Q: What does DFT-LDA give for a neutral P vacancy in CuAu-ordered Ga2PAs (space group P-4m2) (32-atom cell, from the pure elements)?
A: The defect formation energy is 3.58 eV.

Q: What does MACE-MPA-0 (machine-learned potential) give for a neutral Si vacancy in TiSi (space group Cmmm) (32-atom cell, Ti-rich)?
A: The defect formation energy is 0.74 eV.

Q: What does revTPSS give for a neutral Ag vacancy in L21 Zn2AgAu (32-atom cell, from the pure elements) (remark: doubtful: it includes the strain energy of another functional's geometry)?
A: The defect formation energy is 0.58 eV.

Q: What does rSCAN give for a neutral Al vacancy (next to 2 Al, 2 Ga and 8 Ti) in ordered TiGa0.25Al0.75 (space group Cmmm, No. 65) (32-atom cell, from the pure elements) (remark: doubtful: it includes the strain energy of another functional's geometry)?
A: The defect formation energy is 2.67 eV.

Q: What does DFT (PBE) give for the neutral Se self-interstitial in 2H-niobium diselenide (24-atom cell, Nb-rich) (remark: doubtful: it includes the strain energy of another functional's geometry)?
A: The defect formation energy is 3.19 eV.

Q: What does PBE+D3(BJ) give for a neutral Ge-on-Si antisite defect in ordered Ge0.5Si0.5O2 (space group P21/c, No. 14) (36-atom cell, from the pure elements) (remark: doubtful: it includes the strain energy of another functional's geometry)?
A: The defect formation energy is 3.32 eV.

Q: What does DFT (PBEsol) give for a neutral O interstitial in wurtzite AlN (space group P63mc) (36-atom cell, Al-rich)?
A: The defect formation energy is 1.23 eV.

Task: estimate the r2SCAN meta-GGA result for a neutral O vacancy (3-fold site) in Zr3GeO8 (space group I-42m, No. 121) (24-atom cell, from the pure elements) (remark: doubtful: it includes the strain energy of another functional's geometry).
Answer: defect formation energy 6.54 eV